Computed values

AM05 run on LaAu5Ga2Sn (#123), neutral Au vacancy (VAu) (8-fold site), 36-atom cell, from the pure elements (remark: doubtful: it includes the strain energy of another functional's geometry) finished: E_form = 1.20 eV
DFT (r2SCAN) run on Rb2LiTiCl6 (#164), neutral Ti interstitial (Ti(i)), 30-atom cell, from the pure elements finished: E_form = 1.32 eV
DFT-PBEsol run on Ba2LaNbO6 (#14), neutral Nb-on-La antisite (NbLa), 40-atom cell, from the pure elements finished: E_form = 2.80 eV
MACE-MPA-0 (machine-learned potential) run on Ti6FeGe2 (P-62m), neutral Ge vacancy, 27-atom cell, from the pure elements (remark: doubtful: it relaxed to a cell whose proportions differ from the given one's by over 8%) finished: E_form = 3.48 eV
r2SCAN+rVV10 run on SnGe7 (#115), neutral Ge vacancy (VGe) (site 3 of 4), 32-atom cell, Ge-rich (remark: doubtful: it includes the strain energy of another functional's geometry) finished: E_form = 2.66 eV
PET-OMat-S (machine-learned potential) run on Ta4IrC2 (#11), neutral Ta vacancy (VTa) (15-fold site), 28-atom cell, from the pure elements finished: E_form = 3.44 eV
DFT (r2SCAN) run on Cd2Zn3S3Se2 (#8), neutral Cd-on-Zn antisite (CdZn) (site 1 of 3), 30-atom cell, from the pure elements finished: E_form = 0.13 eV
DFT-PBEsol run on In6GaNAs6 (Cm), neutral As vacancy (site 3 of 6), 42-atom cell, from the pure elements (remark: doubtful) finished: E_form = 1.94 eV
DFT (LDA) run on copper(II) tetracyanoborate (CuB2C8N8), neutral C vacancy (VC) (site 1 of 3) in a sheet, 19-atom cell, from the pure elements (remark: doubtful: it includes the strain energy of another functional's geometry) finished: E_form = 2.22 eV
LAK run on Mg2IrSi2 (#127), neutral Ir vacancy (VIr), 40-atom cell, from the pure elements (remark: doubtful: it includes the strain energy of another functional's geometry) finished: E_form = 4.55 eV
hybrid DFT (HSE06) run on BaRh2B2 (I4/mmm), neutral H interstitial, 25-atom cell, from the pure elements (remark: doubtful: it includes the strain energy of another functional's geometry) finished: E_form = -0.53 eV
PET-MAD-S 1.6 (machine-learned potential) run on Rh4CuAl3 (#47), neutral Cu-on-Rh antisite (CuRh) (next to 4 Al and 4 Cu), 32-atom cell, from the pure elements finished: E_form = 0.82 eV
PET-OMAD-S (machine-learned potential) run on V2Ru3 (I4/mmm), neutral V vacancy, 25-atom cell, V-rich finished: E_form = 2.21 eV
DFT (LDA) run on In3Ga2P4Sb (#1), neutral Ga interstitial (Ga(i)), 40-atom cell, from the pure elements (remark: doubtful: it includes the strain energy of another functional's geometry) finished: E_form = 1.86 eV
DFT-PBEsol run on BaZnIn (C2/m), neutral Zn interstitial, 24-atom cell, from the pure elements finished: E_form = 0.95 eV
optPBE-vdW run on Ba2ScBiO6 (R-3), neutral Li interstitial, 30-atom cell, from the pure elements (remark: doubtful: it includes the strain energy of another functional's geometry) finished: E_form = 0.22 eV
DFT (r2SCAN) run on PdAu3Cu2In3 (P-62m), neutral Cu interstitial, 27-atom cell, from the pure elements (remark: doubtful) finished: E_form = 0.41 eV
DFT (r2SCAN) run on BaMo6Te6 (#174), neutral Te-on-Mo antisite (TeMo) (site 1 of 2), 26-atom cell, from the pure elements finished: E_form = 2.74 eV
DFT-PBEsol run on ZnInNO (#26), neutral O vacancy (VO), 32-atom cell, from the pure elements finished: E_form = 3.57 eV
DFT (r2SCAN) run on WRu2Ni (P4/mmm), neutral N interstitial, 32-atom cell, from the pure elements finished: E_form = 0.89 eV
PET-MAD-S 1.6 (machine-learned potential) run on Ca6InO8 (#225), neutral interstitial B (B(i)), 30-atom cell, from the pure elements finished: E_form = -5.50 eV
OFR2 run on ZrMoO4 (Cmmm), neutral Mo vacancy, 24-atom cell, from the pure elements (remark: doubtful: it includes the strain energy of another functional's geometry) finished: E_form = 1.60 eV
DFT (r2SCAN) run on Zr5Sb3 (#193), neutral Zr interstitial (Zr(i)), 32-atom cell, Zr-rich finished: E_form = 1.35 eV
DFT (r2SCAN) run on CrNiN2 (#122), neutral N vacancy (VN), 32-atom cell, from the pure elements (remark: doubtful: it includes the strain energy of another functional's geometry) finished: E_form = 1.65 eV
r2SCAN+rVV10+SOC run on Hf2V3Pt (R-3m), neutral Pt-on-V antisite, 24-atom cell, from the pure elements finished: E_form = -1.42 eV
r2SCAN+D3(BJ) run on MgInAl (#107), neutral Mg-on-Al antisite (MgAl), 27-atom cell, from the pure elements (remark: doubtful: it includes the strain energy of another functional's geometry) finished: E_form = -0.39 eV
SevenNet-l3i5 (machine-learned potential) run on Be3CdZn3S7 (#160), neutral Be vacancy (VBe) (site 1 of 3), 42-atom cell, from the pure elements finished: E_form = 4.16 eV
hybrid DFT (HSE06) run on Rh3IrGe4 (Pm), neutral Ir interstitial, 32-atom cell, from the pure elements (remark: doubtful: it includes the strain energy of another functional's geometry) finished: E_form = 1.70 eV
DFT (r2SCAN) run on BaCaZn2Ga2 (P-3m1), neutral Zn vacancy, 24-atom cell, from the pure elements (remark: doubtful) finished: E_form = 1.21 eV
DFT (r2SCAN) run on HgMnO3 (#148), neutral Hg-on-Mn antisite (HgMn), 40-atom cell, from the pure elements (remark: doubtful) finished: E_form = 7.52 eV
DFT (r2SCAN) run on Y2MnNi4P3 (#115), neutral P vacancy (VP) (4-fold site), 40-atom cell, from the pure elements finished: E_form = 4.02 eV
MACE-MPA-0 (machine-learned potential) run on Ag2SnSiTe4 (Fmm2), neutral Sn vacancy, 32-atom cell, from the pure elements finished: E_form = 0.35 eV